Calculated properties

| Crystal | Symmetry | Method | Plasma frequency [eV] | RMS Fermi velocity [×10⁵ m/s] | Figure of merit ρ$_{0λ}$ [×10⁻¹⁶ Ω m²] | Minimum unscreened plasma frequency [eV] | Maximum plasma frequency [eV] | Figure of merit ρλ along the optimal transport axis [×10⁻¹⁶ Ω m²] |
|---|---|---|---|---|---|---|---|---|
| Ta2MnRh9 | P4/mmm | r2SCAN | 4.96 | 4.33 | 9.57 | 4.31 | 5.26 | 8.48 |
| Au$_2$Sn$_2$Sr | P2$_1$/m, #11 | r2SCAN | 5.02 | 7.98 | 16.2 | 4.06 | 5.52 | 13.5 |
| GeIrLa | I4$_1$md, #109 | r2SCAN | 2.34 | 3.65 | 34.5 | 2.34 | 2.35 | 31.1 |
| Ba$_4$Ir$_2$O$_9$ | P-3m1, #164 | r2SCAN | 1.64 | 3.12 | 57.5 | 0.50 | 1.98 | 39.7 |